r2SCAN ΔSCF run on low-density amorphous structure of InGaZnO4 at 4.75 grams per cubic centimetre, In atom (neighbours O at 2.16, 2.19, 2.19 and 2.29 Å; H at 1.72 Å; nearest metal Ga at 2.93 Å; 1.72 Å from the defect) at an O vacancy holding one H (charge -1; as H on metal; the missing O was bonded to 3 In; nearest metals In at 1.6 Å, In at 1.9 Å, In at 2.1 Å, Zn at 3.0 Å and Zn at 3.3 Å) (remark: not checked against measurements; a learned potential made the glass; it may ionize in a larger cell; metals trap two of the electrons, and in HSE06 such forms are almost never as stable as charge +1; without the cell's charged background, about 0.2 eV higher per unit of positive charge) finished: core-level In 3d binding-energy shift (relative to its element's mean in the defect-free film) = -0.39 eV